First-principles data

compound, symmetry, theory, remark, heat of formation [eV per atom]
MoNi3, P63/mmc, r²SCAN+rVV10, -, 0.01
Ga4BP4Sb, R3m, rev-vdW-DF2, doubtful: it includes the strain energy of another functional's geometry, -0.09
Co8RhPt, P4/m, optB88-vdW, doubtful: it includes the strain energy of another functional's geometry, 0.01
Fe2CoGe, P4/mmm, DFT-HSE06, -, -0.23
In4Sn2TeS, I-4, DFT-HSE06, -, -0.22
Ti3Ru4Pt, Pmmm, DFT-PBEsol, -, -0.50
Nb4Cu3, P6/mmm, DFT-HSE06, doubtful: it includes the strain energy of another functional's geometry, 0.08
Ba2PdPtH8, C2/m, DFT-PBEsol, -, -0.52
VTa2B2, P4/mbm, PET-OMAD-S (machine-learned potential), -, -0.80
Cs2Ge2O3, R-3m, DFT-r2SCAN, -, -1.50
ZrTi2Ru, P4/mmm, r²SCAN+rVV10, -, -0.38
RuPt, I41/amd, r²SCAN+SOC, -, 0.02
LaY3C8, Immm, vdW-DF2, doubtful: it includes the strain energy of another functional's geometry, -0.53
Ca2Mg2SeS3, Amm2, DFT-r2SCAN, -, -1.94
Be4S3O, P-43m, DFT (LDA), -, -1.50
InGa5PBi5, Pmm2, PET-OMat-S (machine-learned potential), -, 0.03
Zr2MoAu, Fm-3m, PBEsol+SOC, -, -0.29
TiV3C2P2, P3m1, optPBE-vdW, -, -0.84
CaAg5, F-43m, DFT-PBEsol, -, -0.16
MgB2Se4, I4/m, DFT (LDA), -, -0.35
Co2MnNiB2, Fmm2, optB86b-vdW, doubtful: it includes the strain energy of another functional's geometry, -0.26
ordered Al0.25Ga0.75Se, C2, r²SCAN+D4, -, -0.58
Ba2CoO3, Immm, DFT (LDA), doubtful: it includes the strain energy of another functional's geometry, -2.35
Ba2MgIn3, Cm, mBEEF, doubtful: it includes the strain energy of another functional's geometry, -0.52
Mg3Zn4O7, R3m, AM05, doubtful: it includes the strain energy of another functional's geometry, -2.01
Ti3SbGa2N2, P3m1, SG4, -, -0.86
Hf4GaSi, I422, DFT-PBEsol, -, -0.62
Cd2Zn4SeTe5, P3m1, DFT-r2SCAN, -, -0.57
MgAg2Te2, P-3m1, DFT (LDA), -, -0.31
Sc3Ag2Al, P-3m1, LAK, doubtful: it includes the strain energy of another functional's geometry, -0.24
RuPt2Cd, P4/mmm, DFT-r2SCAN, -, -0.11
BeCuAgGeS4, I-4, MACE-MPA-0 (machine-learned potential), -, -0.42